First-principles data

HISS run on In on the Si site near the a-SiO2/a-InGaZnO4 heterointerface (interface model 2), interface 1, depth 5.7 Å into a-SiO2, 4 oxygen neighbors (remark: one site in one model; involves a charge at which the stack's own anions bond to each other; the same calculation in HSE06 missed its lab check) finished: transition level above valence band of amorphous InGaZnO4 (+1/0) = 0.36 eV
HISS run on rock salt MgO, Au substituting for Mg, μ_tot(q = +3) = 0 μB, μ_tot(q = +2) = 1 μB (remark: such values missed their lab check) finished: emission width at 0 K (electron capture at charge +3) = 0.86 eV
r2SCAN+rVV10 run on calcium-doped wurtzite Zn0.67Mg0.33O (4.17% of cation sites), zero external stress, single Zn30Mg16Ca2O48 SQS cell, concerted ferroelectric switching via layered hexagonal geometry finished: volume per cation site (at the transition state) = 22.90 Å³, c/a ratio (at the transition state) = 1.330, theoretical band gap (at the transition state) = 2.2 eV
RPBE on r2SCAN geometries run on NV (P-6m2, hexagonal), Sc diffusion via vacancies, at a V lattice site with a paired V vacancy, rich limits bounded by the pure elements or by spontaneously forming vacancies, no competing compounds included (remark: the same calculation in r2SCAN missed its lab check; a structure wasn't relaxed in its final electronic state; diffusion in real samples may be far faster) finished: activation energy of diffusion with equilibrium vacancies (V-rich) = 5.83 eV, activation energy of diffusion with equilibrium vacancies (N-rich) = 3.88 eV